Calculated properties

With r2SCAN-D4//ωB97X-D3(BJ), we obtain for gaseous Ru(Me-amd)(CO) (name: carbonyl(N,N'-dimethylacetamidinato)ruthenium) an electronic energy of the quartet relative to the doublet of 0.27 eV. With ωB97M-V//ωB97X-D3(BJ), we obtain for gaseous Mo(C4H6)(CO)⁻ (doublet, anion of: (butadiene)(carbonyl)molybdenum) (remark: a ground state's spin is unsure) an electronic energy of the quartet relative to the doublet of 0.09 eV. Calculations on gaseous TiHF⁻ (doublet, anion of: fluorohydridotitanium) with r2SCAN-D4//ωB97X-D3(BJ) (remark: a ground state's spin is unsure) yield an electronic energy of the quartet relative to the doublet of -0.01 eV. With ωB97M-V//ωB97X-D3(BJ), we obtain for gaseous PtO(OH) (name: hydroxooxoplatinum) an electronic energy of the quartet relative to the doublet of 0.32 eV. Calculations on gaseous Fe(CO)3(OH2)⁻ (doublet, in loosely held pieces, anion of: aquatricarbonyliron) with B2GP-PLYP-D3(BJ)//ωB97X-D3(BJ) (remark: a ground state's spin is unsure; spin-contaminated; an electronic state is unsure) yield an electronic energy of the quartet relative to the doublet of -0.68 eV. With r2SCAN-D4//ωB97X-D3(BJ), we obtain for gaseous Fe(CO)4⁺ (doublet, cation of: tetracarbonyliron) (remark: a ground state's spin is unsure) an electronic energy of the quartet relative to the doublet of 0.50 eV. With B2GP-PLYP-D3(BJ)//ωB97X-D3(BJ), we obtain for gaseous CoCp(C2H4)2⁺ (doublet, cation of: (cyclopentadienyl)bis(ethylene)cobalt) (remark: spin-contaminated) an electronic energy of the quartet relative to the doublet of 0.56 eV. Calculations on gaseous HfCp(NMe2)⁻ (doublet, anion of: (cyclopentadienyl)(dimethylamido)hafnium) with r2SCAN-D4//ωB97X-D3(BJ) yield an electronic energy of the quartet relative to the doublet of 0.20 eV.